With r²SCAN, we obtain for CuCr2S3Cl [R-3m] a highest magnetic moment on any atom of 2.80 μB, a magnetization of 0.56 T and a ferromagnetic stabilization energy relative to the lowest competing magnetic order of 6 meV per magnetic atom. When CuCr2S3Cl (spinel, Fd-3m) is measured, the saturation moment per atom is 0.734 μB.
Calculations on AgCoF3 [P-1] with r2SCAN+U (remark: the magnetic order is undecided) yield a highest magnetic moment on any atom of 2.64 μB, a magnetization of 0.00 T and a ferromagnetic stabilization energy relative to the lowest competing magnetic order of 0.0 meV per magnetic atom.
Calculations on FeRe3O12 [I4132] with r2SCAN+U (remark: the magnetic order is undecided) yield a highest magnetic moment on any atom of 4.06 μB, a magnetization of 0.00 T and a ferromagnetic stabilization energy relative to the lowest competing magnetic order of 0.0 meV per magnetic atom.
Calculations on RhGeO4 [I4_1md] with r²SCAN yield a highest magnetic moment on any atom of 0.47 μB, a magnetization of 0.20 T, a magnitude of the spin polarization at the Fermi level of 75 % and a ferromagnetic stabilization energy relative to the lowest competing magnetic order of 7 meV per magnetic atom.
Calculations on CrVO3 [R-3] with r2SCAN+U+rVV10 yield a highest magnetic moment on any atom of 2.40 μB, a magnetization of 0.00 T and a ferromagnetic stabilization energy relative to the lowest competing magnetic order of -24 meV per magnetic atom.
With r²SCAN, we obtain for Mn3Mo3O8 [R3m] a highest magnetic moment on any atom of 4.05 μB, a magnetization of 0.00 T and a ferromagnetic stabilization energy relative to the lowest competing magnetic order of -79 meV per magnetic atom.
With r2SCAN+U, we obtain for Cs6Co4O11 [C2/m] a highest magnetic moment on any atom of 2.83 μB, a magnetization of 0.00 T and a ferromagnetic stabilization energy relative to the lowest competing magnetic order of -322 meV per magnetic atom.
With r²SCAN, we obtain for TlCuMnTe2 [Cc] a highest magnetic moment on any atom of 4.23 μB, a magnetization of 0.00 T and a ferromagnetic stabilization energy relative to the lowest competing magnetic order of -105 meV per magnetic atom.